## a-InGaZnO4, reaction Zn-O + H2 → Zn-H + H-O of one molecule with one Zn-O bond, at one 1.97 Å bond picked for a low transition state, with the attacked Zn bonded to 4 O, and the leaving O to 2 Zn and 2 In at angles of 84°, 113° and 166° to the bond, before the molecule comes
r²SCAN+rVV10 results
remark: a learned potential made the glass
Bader charge of the attacked Zn: 1.29 e
Bader charge of the leaving O: -1.28 e

## a-Zn2SiO4, reaction Zn-O + HF → Zn-F + H-O of one molecule with one Zn-O bond, at the TS of a representative 1.95 Å Zn–O bond, attacked Zn with 4 O neighbours, leaving O with 1 Si and 2 Zn at 109°, 135° to the bond
r²SCAN+rVV10 results
remark: a learned potential made the glass; other bonds change too; the attacked bond doesn't fully break; a higher saddle may lie on the way
Bader charge of the attacked Zn: 1.38 e
Bader charge of the leaving O: -1.46 e
Bader charge of the molecule's F: -0.78 e
Bader charge of the transferred H: 0.67 e